Computed values

calcium lanthanum aluminum nitride (Ca2LaAlN) (P4/mmm), neutral La antisite on the Al site, supercell size: 30 atoms by r²SCAN => density of electronic states g(E) within roughly 0.4 eV on either side of the Fermi level 0.592 states/eV per atom
cesium gold bromide (Cs3Au2Br) (P4/mmm), (101)-oriented surface, 8.0 Å thick by MS1 => ionization energy 2.86 eV
Zr3S2Se4, sheet by r²SCAN => ionization energy 6.14 eV
YOs2Si2 (I4/mmm), neutral Os-on-Si antisite, 25-atom cell by r²SCAN => mean outward relaxation of the nearest neighbours around the defect 0.004 Å, largest displacement of a host atom 0.036 Å
VCo2Ga3 (P4/mmm), (110) surface, 7.9 Å film by SOGGA (remark: doubtful: it includes the strain energy of another functional's geometry) => surface formation energy 1.96 J/m²
WMoSSe3 (Pm), atomically thin sheet, number of layers: 2 by DFT-LDA (remark: doubtful) => ionization energy 5.63 eV
Sn2GeSi (10-10) (P-3m1), H-terminated 3.7 Å slab by HSE => ionization energy 4.67 eV
tin germanide (Sn5Ge7) (Cm), Si on the Ge site (site 2 of 7), 7.14% Si doping by r²SCAN => unit-cell parameter a 22.15 Å, cell length b 4.259 Å, c lattice constant 7.021 Å, mean dopant-site bond length (CN = 4) 2.525 Å, lattice volume change on a per-atom basis -0.563 %
Ca-Mg-Pd compound CaMg4Pd2 (P42/mnm), (001)-oriented surface, 6.6 Å thick by MACE-MPA-0 (machine-learned potential) => surface formation energy 0.84 J/m²
magnesium platinum telluride (MgPtTe) (F-43m), neutral Mg-site vacancy, supercell size: 24 atoms by LAK => density of electronic states g(E) within roughly 0.4 eV on either side of the Fermi level 0.161 states/eV per atom
ScGeSbTe4 (Cm), Sn on the Ge site (site 1 of 2), 25% Sn doping by M05-2X (remark: doubtful: the cells may differ in a second way, such as a distortion that only some of them made, so their differences needn't come from the stated change) => calculated largest gap near E_F 2.785 eV, calculated gap between the highest occupied and lowest unoccupied levels 2.785 eV
indium tantalum niobium oxide (In2TaNbO8) (P2) by TM => electron effective mass m* 1.20 mₑ